Ti2Se (titanium selenide) [C2/m] was studied in DFT-r2SCAN, where its stiffness matrix element C11 equals 138 GPa, its stiffness matrix element C12 equals 56.0 GPa, its stiffness matrix element C13 equals 38.4 GPa, its stiffness matrix element C22 equals 150 GPa, its stiffness matrix element C23 equals 59.7 GPa and its stiffness matrix element C33 equals 144 GPa. Within DFT-r2SCAN, Ca2Pd3GaGe4 [P-4m2] is found to have a stiffness matrix element C11 of 120 GPa, a stiffness matrix element C12 of 60.0 GPa, a stiffness matrix element C13 of 85.6 GPa, a stiffness matrix element C33 of 140 GPa and a stiffness matrix element C66 of 22.2 GPa.